Simulation summary

* MgSiO3 (space group Cm): HSE06@PBE calculated Eg 3.61 eV; vs experiment: MgSiO3 (enstatite, Pbca): band gap = 8.8 eV (300 K, normal-incidence specular reflectance)
* SiGe5N8 (space group Pm), +1.5% uniaxial strain along [001], other dimensions held: HSE06@PBE calculated Eg 3.81 eV
* sodium magnesium arsenide (NaMgAs) (space group P4/nmm), (001) biaxial strain, ε = -2.4%: LDA calculated Eg 0.83 eV
* NbReGe2Si2 (space group Cm): PBEsol calculated Eg 0.00 eV
* HfSn3O8 (space group I-42m), on the lattice of HfZr3O8: PBEsol calculated Eg 1.86 eV
* molybdenum rhenium sulfide (MoReS4), freestanding sheet, under an in-plane biaxial strain of +2%: LDA (VWN) calculated Eg 0.00 eV
* HfSTe, freestanding sheet, under an in-plane biaxial strain of -0.5%: r2SCAN calculated Eg 0.21 eV
* lead calcium molybdenum oxide (Pb2CaMoO6) (space group Fm-3m), lattice parameters set to Ba2CaMoO6 values: r2SCAN calculated Eg 2.00 eV